| Compound | Method | Remark | ΔE‡ from the separately adsorbed reactants [eV] |
|---|---|---|---|
| surface step TiI4* + AlH2* → AlH2I* + TiI3* on the aluminum-terminated (110) face of Al3Ti | rev-vdW-DF2 | this method missed its lab check | 0.24 |